Simulation summary

crystal & space group & method & result \\
\hline
NbTa₅Ti₂ & I4/mmm & PET-OMAD-S (machine-learned potential) & shear modulus (Hill average) 23.67 GPa; Young's modulus (Hill average) 67.52 GPa; elastic constant C11 175.4 GPa; elastic constant C12 142.7 GPa; elastic constant C13 139.5 GPa; elastic constant C33 179.4 GPa \\
AgLa₂NaTe₄ & P2/m & evGW@r²SCAN & theoretical smallest direct gap 2.257 eV \\